WC run on Mo3NbTaZrC6 (Pm) finished: electronic DOS in a window of about ±0.4 eV centered on the Fermi energy = 0.418 states/eV per atom
r2SCAN+SOC run on Hf2CN (P-3m1) finished: electronic DOS in a window of about ±0.4 eV centered on the Fermi energy = 0.274 states/eV per atom
vdW-DF-cx run on cuprostibite (dicopper antimonide), Cu-site Co (12-fold site), under -1.5% of biaxial strain in the (001) plane, 1 in 16 finished: electronic DOS in a window of about ±0.4 eV centered on the Fermi energy = 0.368 states/eV per atom, spin polarization ratio near the Fermi energy = -7.12 %
revTPSS run on nickel trialuminide (C2/m) finished: electronic DOS in a window of about ±0.4 eV centered on the Fermi energy = 0.351 states/eV per atom
PBEsol run on V10B4PbSi (I422) finished: electronic DOS in a window of about ±0.4 eV centered on the Fermi energy = 0.516 states/eV per atom, alloy formation enthalpy from the I4/mcm parent compounds V5B2Si and V5B2Pb = 19.91 meV/atom
r2SCAN+D3(BJ) run on W3NbSe8 (Pmm2) finished: electronic DOS in a window of about ±0.4 eV centered on the Fermi energy = 0.237 states/eV per atom
PBEsol run on ordered Hf0.5Zr0.5C (P4/mmm), neutral Hf vacancy, 32-atom cell finished: electronic DOS in a window of about ±0.4 eV centered on the Fermi energy = 0.262 states/eV per atom
r2SCAN+rVV10 run on BiLi4Ag2Sb (P4/nmm) (remark: doubtful) finished: electronic DOS in a window of about ±0.4 eV centered on the Fermi energy = 0.153 states/eV per atom
LDA run on TiGeS2Se2, 2D sheet finished: electronic DOS in a window of about ±0.4 eV centered on the Fermi energy = 0.251 states/eV per atom
PBE+D3(BJ) run on NbWS2Te2 (P3m1), I substituting for Te (next to 3 W), 1 in 8 (remark: doubtful: the average over energy may be far from the value at the Fermi level itself, and can even change the other way) finished: electronic DOS in a window of about ±0.4 eV centered on the Fermi energy = 0.469 states/eV per atom
PBEsol run on Pt4GeSi (C2/m), neutral Pt-on-Ge antisite, 24-atom cell finished: electronic DOS in a window of about ±0.4 eV centered on the Fermi energy = 0.402 states/eV per atom
r2SCAN run on Ta2W2CN (P2/m), neutral N vacancy, 24-atom cell finished: electronic DOS in a window of about ±0.4 eV centered on the Fermi energy = 0.464 states/eV per atom
rev-vdW-DF2 run on Sn2CoCdO6 (R3) finished: electronic DOS in a window of about ±0.4 eV centered on the Fermi energy = 0.234 states/eV per atom, spin polarization ratio near the Fermi energy = -95.53 %, highest spin moment of any atom = 2.575 μB
PBEsol run on AlNaSi (P4/nmm), neutral Na-on-Al antisite, 24-atom cell finished: electronic DOS in a window of about ±0.4 eV centered on the Fermi energy = 0.232 states/eV per atom
WC run on GaTi2C MAX phase, C-site B, 25% B finished: electronic DOS in a window of about ±0.4 eV centered on the Fermi energy = 0.465 states/eV per atom
PW91 run on SrAl4 (I4/mmm), La substituting for Sr, 1 in 5 finished: electronic DOS in a window of about ±0.4 eV centered on the Fermi energy = 0.330 states/eV per atom
PBEsol run on Fe4ScGd (F-43m), neutral Gd vacancy, 24-atom cell (remark: not the ground state) finished: electronic DOS in a window of about ±0.4 eV centered on the Fermi energy = 1.128 states/eV per atom, spin polarization ratio near the Fermi energy = -22.74 %, total magnetic moment per cell = 44.27 μB, highest spin moment of any atom = 6.642 μB
PBEsol run on Si2GeC (P-4m2) finished: electronic DOS in a window of about ±0.4 eV centered on the Fermi energy = 0.218 states/eV per atom
r2SCAN run on TaMo2WN4 (P-6m2), Mo-site Sn, 1 in 8 finished: electronic DOS in a window of about ±0.4 eV centered on the Fermi energy = 0.301 states/eV per atom
revPBE run on WZrS2 (Pmm2), neutral Zr-on-W antisite, 32-atom cell finished: electronic DOS in a window of about ±0.4 eV centered on the Fermi energy = 0.520 states/eV per atom
vdW-DF2 run on covellite copper monosulfide (P63/mmc), S-site Se (5-fold site), 1 in 18 finished: electronic DOS in a window of about ±0.4 eV centered on the Fermi energy = 0.308 states/eV per atom
rSCAN run on molybdenum tetraboride (Immm) finished: electronic DOS in a window of about ±0.4 eV centered on the Fermi energy = 0.095 states/eV per atom
r2SCAN+D3(BJ) run on TaMoS2Se2 (R3m), neutral Ta-on-Mo antisite, 24-atom cell finished: electronic DOS in a window of about ±0.4 eV centered on the Fermi energy = 0.437 states/eV per atom
r2SCAN run on SnMo2TaSe8 (P-6m2) finished: electronic DOS in a window of about ±0.4 eV centered on the Fermi energy = 0.349 states/eV per atom